compound	symmetry	case	method	remark	result
an adlayer of atomic P on Al-terminated RuAl(100)	-	1.07 nm² cell	rev-vdW-DF2	-	Φ at 16.7 adsorbates per nm² 4.93 eV; average Bader charge per adsorbate at a coverage of 16.7 nm⁻² -0.43 e; Φ at 22.3 adsorbates per nm² 4.02 eV; average Bader charge per adsorbate at a coverage of 22.3 nm⁻² -0.36 e
Au	Fm-3m, cubic	slip by 1/2[110] on the (001) plane	RPBE on r2SCAN geometries	not checked against measurements	γ_usf with in-plane atomic positions held fixed and relaxation along the plane normal 217 mJ/m²
cyclic adsorbate cyclo[C(CC)CCC(CH)CHCH] on a Ru(10-15) slab	-	-	r2SCAN+rVV10//rev-vdW-DF2	the same calculation in rev-vdW-DF2 missed its lab check	formation energy (reference species: CH4(g), H2(g)) 10.08 eV
isolated neutral Mn–As atom pair	-	screened-to-unscreened ratio of the internuclear potential, for the lowest state found	scalar-relativistic r2SCAN	not checked against measurements	screening function Φ(R = 0.6 Å) 0.0369; screening function Φ(R = 0.7 Å) 0.0259; screening function Φ(R = 0.8 Å) 0.0182; screening function Φ(R = 0.9 Å) 0.0126; screening function Φ(R = 1 Å) 0.00872; screening function Φ(R = 1.1 Å) 0.00601
gas-phase dissociative ionization e⁻ + SbEtCl2 → SbCl2⁺ + C2H5 + 2 e⁻	-	-	CCSD(T)//ωB97X-D3(BJ)	not checked against measurements	reaction threshold energy from thermochemistry at 0 K 10.70 eV
amorphous In-Ga-Zn-O (In:Ga:Zn = 4:2:3)	-	O atom (bonded to 3 In and 1 Ga at 1.82 to 2.35 Å), non-defective cell, melt-quench realization 1	HSE06 on r2SCAN geometries	such values missed their lab check; a learned potential made the glass	¹⁷O C_Q -2.78 MHz
gas-phase dissociation Sb(vinyl)3⁺ (rearranged) → Sb(vinyl)2 + C2H3⁺	-	-	ωB97M-V//ωB97X-D3(BJ)	not checked against measurements	ΔE of dissociation at 0 K 4.50 eV
bare Ir(111)	-	C atom (in C4O4W; bonded to O and W, and to Ir of the surface) of reacted W(CO)6 (split into C4O4W (on Ir) and 2 × CO (on Ir)), coverage 0.98 per nm²	r2SCAN on r2SCAN+rVV10 geometries	other products may be lower	Bader charge on C in the ground state 0.73 e; Bader charge on C in the core-hole state, including the charge of the hole 0.06 e; Bader electron gain ΔN of the adsorbate in response to core ionization (overestimates the transferred charge) 1.06
rock salt AlN with Zn on 8.33% of the cation sites and O on 8.33% of the anion sites	-	stress-free, one quasi-random Al44Zn4N44O4 cell	LDA	the same calculation in r2SCAN+rVV10 missed its lab check	ΔE vs. wurtzite (B4) 229.7 meV per formula unit
the reaction HCOO* → HCO* + O* on Mo(110)	-	-	rev-vdW-DF2	-	r(C···O) of the scissile bond in the transition structure 1.60 Å; absolute value of the transition-state imaginary frequency, frozen slab 213 cm⁻¹; q_Bader(ads) at the TS -1.41 e; zero-point energy contribution to the forward activation barrier -0.05 eV
V_O centre in the near-interface region of the SiO2/4H-SiC(11-20) system	-	interface 2, depth 3.0 Å into a-SiO2, 2 silicon neighbors	HSE06	one site in one model	total spin moment in charge state +2 0.00 Bohr magnetons; shortest Si–Si internuclear distance across the vacancy with defect charge q = +2 4.98 Å
InGaZnO4 in a low-density amorphous state at 5.24 g/cm³	-	Zn atom (bonded to 4 O at 1.94 to 2.14 Å), non-defective cell, melt-quench realization 8	LAK on r2SCAN geometries	such values missed their lab check; a learned potential made the glass	QCC C_Q for Zn-67 29.9 MHz
alpha-Si3N4	P31c	B on N's site, on the 2a site with 3 Si neighbours at a mean 1.73 Å	r2SCAN with HSE06 band edges	such peaks were too low in GaN	PL peak position for radiative hole capture by the -1 charge state 2.77 eV
F-transfer step from adsorbed CF2 to the Cu(111) surface, CF2* → CF* + F*	-	-	harmonic transition-state theory on r2SCAN+rVV10//rev-vdW-DF2	the same calculation in rev-vdW-DF2 missed its lab check on barriers	log10 of the forward rate constant in s⁻¹ at 200 °C 6.6; log10 of the forward rate constant in s⁻¹ at 300 °C 7.7; log10 of the forward rate constant in s⁻¹ at 400 °C 8.6; base-10 logarithm of the per-site reverse rate constant in s⁻¹ at 300 °C and unit coverages 2.8
clean TiN(100) versus NH2/NH-terminated amorphous Si3N4 (4.3 and 4.3 nm⁻², respectively)	-	initial uptake of SiH2I2 after the inhibitor aniline (100 Pa; a layer with a one-molecule gap in each cell wherever it stays), partial pressure of the precursor: 10 Pa	transition-state theory on optB88-vdW//r2SCAN+rVV10 (no better than guessing on published processes)	r2SCAN+rVV10 missed its lab check on sticking probabilities; first steps on ideal surfaces, not a film's selectivity; one patch of a glass that a learned potential made; the limits are for a further step that takes 1 s or no time; the slab has a lower form; this approach missed its lab check on selectivity; uptake on TiN(100) may be too high	lower limit of the base-10 logarithm of the rate of uptake on TiN(100) relative to that on Si3N4 at 250 °C -8.7; lower limit of the base-10 logarithm of the rate of uptake on TiN(100) relative to that on Si3N4 at 400 °C -9.2; lower limit of the base-10 logarithm of the rate of uptake on TiN(100) relative to that on Si3N4 at 550 °C -9.5; upper limit of the base-10 logarithm of the uptake rate on TiN(100) relative to Si3N4 at 250 °C 0.6; upper limit of the base-10 logarithm of the uptake rate on TiN(100) relative to Si3N4 at 400 °C 1.0; upper limit of the base-10 logarithm of the uptake rate on TiN(100) relative to Si3N4 at 550 °C 1.3
fluorine incorporated in place of oxygen in an amorphous In-Zn-O network (In-to-Zn ratio of 2 to 1)	-	Fermi level at Ec, μ referenced to ½E[F2] and ½E[O2]	HSE06 (relaxed in HSE06)	a learned potential made the glass; not checked against measurements; only 8 of 16 sites gave a value; the sites that gave a value needn't be typical; some sites trap no further electrons; some of its traps are shallow in r2SCAN, and may ionise in a larger cell	σ(E_f) over sites, q = -1 0.60 eV
clean Ge(001)-2×1	-	reaction As4(g) → As4* (adsorption of a growth species), 2.56 nm² cell	rev-vdW-DF2//r2SCAN+rVV10	not checked against measurements	ΔE_ads (negative when energetically favorable) -1.22 eV
TiN	Fm-3m, cubic	oxygen trapped by the nitrogen vacancy	PBEsol on rescaled r2SCAN geometries	not checked against measurements	log₁₀ cv for 50% O trapping at 100 °C (cv in vacancies per host atom) -89.8; log₁₀ cv for 50% O trapping at 400 °C (cv in vacancies per host atom) -50.1; log₁₀ cv for 50% O trapping at 800 °C (cv in vacancies per host atom) -31.7
amorphous In-Ga-Zn-O (In:Ga:Zn = 3:1:2)	-	Zn atom (bonded to 4 O at 1.92 to 2.02 Å), non-defective cell, melt-quench realization 1	LAK on r2SCAN geometries	such values missed their lab check; a learned potential made the glass; the sign means little, as η is near 1	QCC C_Q for Zn-67 -11.3 MHz
Σ3 (112)[1-10] symmetric tilt grain boundary in diamond-cubic Si	-	-	HSE06	not checked against measurements; a lower structure may exist	σGB (grain boundary energy) 0.401 J/m^2
free-standing (-111) slab of monoclinic (P21/c) Hf0.5Zr0.5O2 with 6 cation layers	-	Hf and Zr in alternate planes, bare, doped with 1 Ge for Hf per 44 Å² cell, dopants in the outermost cation layer	r2SCAN on r2SCAN+rVV10 geometries	the same calculation in r2SCAN+rVV10 missed its lab check	segregation energy from the film's middle (negative if favorable) -0.603 eV per Ge
ZnEt2 adsorbed on GaN(0001), with NH2 on three in four of the top Ga atoms and NH3 on the rest	-	0.95 intact molecules per nm²	r2SCAN+rVV10	not checked against measurements; the slab has an unscreened polarization field	ΔE_ads (negative means binding) -0.58 eV
W	Im-3m	Sn on W's site at the 1/2⟨111⟩ edge dislocation, Burgers vector 1/2⟨111⟩, line along ⟨112⟩, glide plane (110), one defect per 7.7 Å of line	PBEsol	-	dNN(Sn) in the bulk 2.79 Å; Löwdin partial charge of Sn in bulk material -0.30 e
gaseous P(vinyl)2	-	name: divinylphosphorus	PBE0-D3(BJ)//ωB97X-D3(BJ)	not checked against measurements	first vertical ionization energy 7.55 eV; adiabatic ionisation energy 7.50 eV; EA_v 1.17 eV; adiabatic electron affinity (EA_a) 1.30 eV; VDE (anion) 1.33 eV
the gas-phase dissociative electron attachment e⁻ + HCNH → NH⁻ + CH	-	parent molecule: iminomethyl radical	CCSD(T)//ωB97X-D3(BJ)	not checked against measurements	reaction threshold energy from thermochemistry at 0 K 6.58 eV
gas-phase dissociative ionization e⁻ + SnMeBr3 → SnBr3⁺ + CH3 + 2 e⁻	-	-	r2SCAN-D4//ωB97X-D3(BJ)	not checked against measurements	reaction threshold energy from thermochemistry at 0 K 10.80 eV
pristine Ru(0001) compared to a-SiO2 with a surface OH density of 4.1 per nm²	-	initial uptake of bis(cyclopentadienyl)ruthenium after the inhibitor butylphosphonic acid (100 Pa; a layer with a one-molecule gap in each cell wherever it stays), partial pressure of the precursor: 10 Pa	transition-state theory on optB88-vdW//r2SCAN+rVV10 (no better than guessing on published processes)	r2SCAN+rVV10 missed its lab check on sticking probabilities; first steps on ideal surfaces, not a film's selectivity; one patch of a glass that a learned potential made; the limits are for a further step that takes 1 s or no time; the slab has a lower form; this approach missed its lab check on selectivity; uptake on Ru(0001) is rough	log10 uptake-rate ratio, Ru(0001) over SiO2, at 150 °C (lower bound) -19.1; upper limit of the common logarithm of the uptake rate on Ru(0001) divided by that on SiO2, 150 °C -4.8
gas-phase reaction Sn(iPr)(NMe2)3 + HF → Sn(iPr)F(NMe2)2 + HNMe2	-	-	transition-state theory on ωB97M(2)//PBE0-D3(BJ)	not checked against measurements; the reactants first form a complex; the barrier from the reactants' complex may be much higher	log10(k′/s⁻¹), with k′ the pseudo-first-order rate constant at 100 Pa co-reactant and 400 °C 6.8
isolated neutral Al–Cr atom pair	-	lowest electronic state found, relative to the separated-atom limit	scalar-relativistic Hartree-Fock	not checked against measurements	V(r = 1.6 Å) 7.509 eV; V(r = 1.8 Å) 3.914 eV; V(r = 2 Å) 1.853 eV; V(r = 2.2 Å) 0.724 eV; V(r = 2.4 Å) 0.163 eV
gaseous SnF2(OH)	-	name: difluoro(hydroxo)tin	ωB97X-D3(BJ)	-	r(Sn-F) (center to ligand) 1.914 Å; d(Sn–O) 1.955 Å; θ_F-Sn-F 106 degrees; smallest F–Sn–O bond angle 105 degrees; maximum F-Sn-O angle 106 degrees
Ta	Im-3m	free-standing 1.4 nm thick (110) film, 6 atomic layers, 300 K, current along [001]	PBEsol + non-self-consistent spin-orbit coupling on rescaled r2SCAN geometries	not checked against measurements	width-normalised ballistic conductance for a chemical potential shift of -0.2 eV 31.5 G₀/nm; width-normalised ballistic conductance for a chemical potential shift of -0.1 eV 30.1 G₀/nm; width-normalised ballistic conductance for a chemical potential shift of +0.1 eV 29.4 G₀/nm; width-normalised ballistic conductance for a chemical potential shift of +0.2 eV 27.8 G₀/nm
slab of Si0.5Ge0.5(100)-(2×1) with one Cl at each end of every surface dimer	-	recoil ejection of SiCl from the surface, kick along the outward normal to the group SiCl as a whole, which has 1 Si-Si and 2 Si-Ge bonds to the surface and whose Si lies 2.05 Å below the highest atom, 1.22 nm² cell at 0 K	r²SCAN	not checked against measurements	neutral SiCl removal energy at frozen geometry 5.78 eV